formula; system; method; remark; result
hydroxylated (101) surface of α-cristobalite SiO₂, 4.9 OH nm⁻², all single silanols; "reaction O-MoCl2(OH)2* + H2O → O-MoCl(OH)3* + HCl (co-reactant's ligand exchange; following O-H* + MoCl5 → O-MoCl4* + HCl and then O-MoCl4* + H2O → O-MoCl3(OH)* + HCl and then O-MoCl3(OH)* + H2O → O-MoCl2(OH)2* + HCl; the grafted Mo is bonded to one O of the surface), 1.63 nm² cell"; transition-state theory on r2SCAN+rVV10; "this method missed its lab check on barriers; a lower path may exist; other bonds change too; the products lie above the transition state"; "log10 of the rate constant of crossing the barrier in s⁻¹ (from the adsorbed state, 300 °C) 6.5; log10 of the rate constant of crossing the barrier in s⁻¹ (from the adsorbed state, 400 °C) 7.4"
otherwise hydrogen-terminated Si(001) 2x1 surface; reaction GeH4(g) → GeH3* + H* (dissociative adsorption) at the two atoms of one dimer (bare Si and bare Si), 2.36 nm² cell; transition-state theory on rev-vdW-DF2//r2SCAN+rVV10; r2SCAN+rVV10 missed its lab check on barriers; log10 of the rate constant of crossing the barrier in s⁻¹ (from the adsorbed state, 800 °C) 10.6